Q: What does LAK on r2SCAN geometries give for a Zn atom (bonded to 4 O at 2.00 to 2.07 Å) in amorphous In-Ga-Zn oxide (In:Ga:Zn = 1:1:4) (defect-free, quenched sample 1) (remark: such values missed their lab check; a learned potential made the glass)?
A: The ⁶⁷Zn quadrupole coupling C_Q (eQV_zz/h) is 16.6 MHz.

Task: estimate the HSE06 on r2SCAN geometries result for a Zn atom (bonded to 4 O; 3.85 Å from the defect) at an O vacancy holding one H (charge +1; as H on metal; the missing O was bonded to 2 In and 1 Ga; nearest metals Ga at 1.5 Å, In at 2.2 Å, In at 2.7 Å, Ga at 3.5 Å and Ga at 3.6 Å) in amorphous InGaZnO4 generated with a cooling rate of 270 K/ps (remark: such values missed their lab check; a learned potential made the glass; the sign means little, as η is near 1).
Answer: ⁶⁷Zn quadrupole coupling C_Q (eQV_zz/h) 13.1 MHz

Q: What does LAK on r2SCAN geometries give for a Zn atom (bonded to 4 O; 3.89 Å from the defect) at an O vacancy holding one H (charge +1; as H on metal; the missing O was bonded to 2 In and 2 Zn; nearest metals Zn at 1.8 Å, In at 2.1 Å, In at 2.5 Å, Zn at 2.6 Å and In at 3.1 Å) in a-InGaZnO (In:Ga:Zn = 3:1:2) (remark: such values missed their lab check; a learned potential made the glass)?
A: The ⁶⁷Zn quadrupole coupling C_Q (eQV_zz/h) is -15.1 MHz.

Q: What does LAK on r2SCAN geometries give for a Zn atom (bonded to 4 O; 3.79 Å from the defect) at an O vacancy holding one H (charge -1; as H on metal; the missing O was bonded to 2 In and 2 Zn; nearest metals Zn at 2.0 Å, In at 2.1 Å, In at 2.3 Å, Zn at 2.4 Å and Ga at 2.7 Å) in a-InGaZnO (In:Ga:Zn = 2:1:2) (remark: such values missed their lab check; a learned potential made the glass; it may ionize in a larger cell; metals trap two of the electrons, and in HSE06 such forms are almost never as stable as charge +1)?
A: The ⁶⁷Zn quadrupole coupling C_Q (eQV_zz/h) is 15.0 MHz.

Q: What does HSE06 on r2SCAN geometries give for a Zn atom (bonded to 4 O at 1.95 to 2.05 Å) (the higher in coupling of 2 such) in amorphous indium-zinc oxide (1:3 In:Zn) (defect-free, melt-quenched sample 4) (remark: such values missed their lab check; a learned potential made the glass)?
A: The ⁶⁷Zn quadrupole coupling C_Q (eQV_zz/h) is 19.0 MHz.

Q: What does LAK on r2SCAN geometries give for a Zn atom (bonded to 5 O; 3.24 Å from the defect) at an O vacancy (charge 0; the missing O was bonded to 1 In, 1 Ga and 1 Zn; nearest metals Zn at 1.5 Å, Ga at 1.6 Å, In at 2.5 Å, Ga at 3.1 Å and Ga at 3.1 Å) in amorphous In-Ga-Zn oxide (In:Ga:Zn = 1:3:2) (remark: such values missed their lab check; a learned potential made the glass; the sign means little, as η is near 1)?
A: The ⁶⁷Zn quadrupole coupling C_Q (eQV_zz/h) is -20.0 MHz.

Task: estimate the r2SCAN meta-GGA result for a Zn atom (bonded to 4 O; 3.32 Å from the defect) at interstitial H (charge -1; as H on metal; nearest metals Zn at 1.6 Å, Ga at 1.8 Å, In at 3.0 Å, In at 3.2 Å and Zn at 3.3 Å) in amorphous In-Ga-Zn oxide (In:Ga:Zn = 2:1:1) (remark: such values missed their lab check; a learned potential made the glass; usually not the lowest form at this charge).
Answer: ⁶⁷Zn quadrupole coupling C_Q (eQV_zz/h) -18.1 MHz and asymmetry parameter η of the electric field gradient tensor 0.39

Q: What does r2SCAN meta-GGA give for a Zn atom (bonded to 5 O at 2.03 to 2.26 Å) in amorphous Ga-Zn oxide (Ga:Zn = 2:1) (defect-free, quenched sample 2) (remark: such values missed their lab check; a learned potential made the glass)?
A: The ⁶⁷Zn quadrupole coupling C_Q (eQV_zz/h) is 14.0 MHz and the asymmetry parameter η of the electric field gradient tensor is 0.36.

Q: What does r2SCAN with semicore states give for a Zn atom (bonded to 4 O at 1.88 to 2.07 Å) in a-InGaZnO (In:Ga:Zn = 1:1:2) (defect-free, melt-quenched sample 3) (remark: such values missed their lab check; a learned potential made the glass)?
A: The ⁶⁷Zn quadrupole coupling C_Q (eQV_zz/h) is -26.5 MHz.

Q: What does LAK on r2SCAN geometries give for a Zn atom (bonded to 4 O at 1.91 to 2.02 Å) in a-InGaZnO (In:Ga:Zn = 5:1:3) (defect-free, melt-quenched sample 1) (remark: such values missed their lab check; a learned potential made the glass)?
A: The ⁶⁷Zn quadrupole coupling C_Q (eQV_zz/h) is 24.1 MHz.

Task: estimate the LAK on r2SCAN geometries result for a Zn atom (bonded to 4 O; 3.45 Å from the defect) at an O vacancy holding one H (charge +1; as H on metal; the missing O was bonded to 2 In, 1 Ga and 1 Zn; nearest metals Ga at 1.9 Å, Zn at 2.5 Å, In at 2.7 Å, In at 3.1 Å and In at 3.6 Å) in a-InGaZnO (In:Ga:Zn = 3:2:1) (remark: such values missed their lab check; a learned potential made the glass).
Answer: ⁶⁷Zn quadrupole coupling C_Q (eQV_zz/h) 34.3 MHz

Task: estimate the HSE06 on r2SCAN geometries result for a Zn atom (bonded to 4 O at 1.88 to 2.03 Å) in a-InGaZnO (In:Ga:Zn = 1:3:6) (defect-free, melt-quenched sample 3) (remark: such values missed their lab check; a learned potential made the glass).
Answer: ⁶⁷Zn quadrupole coupling C_Q (eQV_zz/h) 24.8 MHz

Task: estimate the r2SCAN meta-GGA result for a Zn atom (bonded to 4 O; to 5 O without the defect; 2.41 Å from the defect) at interstitial H (charge -1; as a hydroxyl; nearest metals Zn at 2.3 Å, Zn at 2.4 Å, Ga at 2.7 Å, Zn at 2.7 Å and Ga at 2.7 Å) in a-InGaZnO (In:Ga:Zn = 2:2:1) (remark: such values missed their lab check; a learned potential made the glass; the structure isn't a minimum in HSE06; metals trap two of the electrons, and in HSE06 such forms are almost never as stable as charge +1).
Answer: ⁶⁷Zn quadrupole coupling C_Q (eQV_zz/h) -23.7 MHz and asymmetry parameter η of the electric field gradient tensor 0.79

Task: estimate the HSE06 on r2SCAN geometries result for a Zn atom (bonded to 4 O; 2.91 Å from the defect) at interstitial H (charge -1; as a hydroxyl; nearest metals Zn at 2.3 Å, In at 2.6 Å, In at 2.8 Å, Zn at 2.9 Å and In at 2.9 Å) in a-InGaZnO (In:Ga:Zn = 5:1:6) (remark: such values missed their lab check; a learned potential made the glass; it may ionize in a larger cell; metals trap two of the electrons, and in HSE06 such forms are almost never as stable as charge +1).
Answer: ⁶⁷Zn quadrupole coupling C_Q (eQV_zz/h) 18.6 MHz